When SbO(SO4)F [P21/c] is calculated with r2SCAN+rVV10, the CBM effective mass is 0.95 m_0.

When K2Br(10-13) [P6_3/mmc] is calculated with r2SCAN+rVV10, the electron work function is 2.21 eV.

We ran r2SCAN+rVV10 on BaIr2Al2 [P4/nmm] and found that its volume per atom is 20.1 Å³ per atom.

We ran DFT (r2SCAN) on KMnSe2 [I-42d] and found that its ΔHf is -1.00 eV atom⁻¹.

When HfZrI8 [C2] is calculated with DFT (r2SCAN), the ΔHf is -1.07 eV atom⁻¹.

When Th5Au2Bi [I4/mcm] is calculated with r2SCAN+rVV10, the calculated density is 12.74 g/cc, the formation energy with respect to competing phases is 87 meV atom⁻¹, the crystal binding energy relative to isolated atoms is 5.70 eV atom⁻¹ and the total density of states (TDOS) at EF is 1.17 per eV per atom.

We ran DFT (r2SCAN) on Ta7Ni18Pd3 [C2/m] and found that its volume per atom is 12.5 Å³ per atom.

We ran r2SCAN+rVV10 on Ra3SnSi3Se [C2/m] and found that its ΔHf is -0.89 eV atom⁻¹.

We ran DFT (r2SCAN) on Hf7Nb42Ge23 [Pm] and found that its ΔHf is -0.52 eV atom⁻¹.

When Y2Mg11Si [P4/nmm] is calculated with DFT (r2SCAN), the compression modulus is 46 GPa.

We ran r2SCAN+rVV10 on LiInAlSbO6 [Pna2_1] and found that its calculated density is 5.52 g/cc and its crystal binding energy relative to isolated atoms is 5.00 eV atom⁻¹.

We ran SCAN on Na8OS3 [I4/mmm] and found that its ΔHf is -1.27 eV atom⁻¹.

When MnIr3 [Pm-3m] is calculated with DFT (r2SCAN), the calculated density is 18.83 g/cc, the crystal binding energy relative to isolated atoms is 6.37 eV atom⁻¹ and the total density of states (TDOS) at EF is 0.95 per eV per atom.

We ran r2SCAN+rVV10 on BiCdSbO6 [P4_2nm] and found that its ΔHf is -1.30 eV atom⁻¹.

We ran DFT (r2SCAN) on NaMoO3 [Pnma] and found that its volume per atom is 11.3 Å³ per atom.

We ran hybrid DFT (HSE06) on La4TiO4Se4 [C2/m] and found that its net spin moment is 0.00 μB/atom.

When CaSi(BO3)2 [R-3] is calculated with DFT (r2SCAN), the compression modulus is 154 GPa.

When Co14Al [P4_2/mnm] is calculated with DFT (r2SCAN), the maximum magnetic moment on an individual atom is 2.05 μ_B, the net magnetization is 1.77 T, the magnitude of the spin polarisation P at the Fermi energy is 68 % and the energy change from FM to the most stable non-FM ordering is 180 meV per magnetic atom.

When MgHg2Cd8TcS12 [P1] is calculated with hybrid DFT (HSE06), the theoretical electronic band gap is 1.31 eV.

We ran the study of a defect (r2SCAN, against HSE06's band edges) on interstitial H in Ag2BeSiTe4 [I-4] and found that its mid-gap defect formation energy in the most favourable chemical-potential limit is 1.63 eV.

When Rb3BiO(2 2 -1) [Cm] is calculated with r2SCAN+rVV10 (remark: may be polar), the surface energy per unit area is 0.33 J/m².

We ran r2SCAN+rVV10 on Mg3Al2Si3N8 [P2_1] and found that its volume per atom is 10.5 Å³ per atom.

We ran hybrid DFT (HSE06) on SrCaSi [P4/nmm] and found that its theoretical electronic band gap is 0.85 eV.

When scandium aluminate perovskite(1 2 0) [Pnma] is calculated with DFT (r2SCAN), the surface energy per unit area is 1.86 J/m².

When Ca3MgSb2N6 [C2/m] is calculated with derived from HSE06, and from the study of doping limits (r2SCAN+rVV10, against HSE06's band edges), the energy difference between the n-type and p-type doping limits is 1.21 eV.

We ran hybrid DFT (HSE06) on NiGe2O6 [Pnma] and found that its theoretical Eg (direct) is 2.58 eV and its theoretical band-gap energy (incl. SOC) is 2.16 eV.

When Tl2ScInO4 [P2/m] is calculated with hybrid DFT (HSE06), the net spin moment is 0.00 μB/atom.

We ran DFT (r2SCAN) on Mg2Ir(0 0 1) [I4/mmm] and found that its electron work function is 3.14 eV.

When PbZn7Al16O32 [P-43m] is calculated with DFT (r2SCAN), the net spin moment is 0.00 μB/atom.

We ran r2SCAN+rVV10 on KAuIn2SeS3 [P3m1] (elements: metals) and found that its minimum site-exchange energy of two unlike atoms is 1.76 eV.

When Sr6MgFe2WO14 [P4] is calculated with r2SCAN+U (remark: the crystal is unstable), the O2 release energy is 1.57 eV per molecule.

When PbBe4TiO7 [F-43m] is calculated with an optimally tuned hybrid (PBE-based), the tuned short-range Fock exchange fraction α is 25.6 % and the second central moment of the Wannier function used in the tuning procedure is 1.27 Å².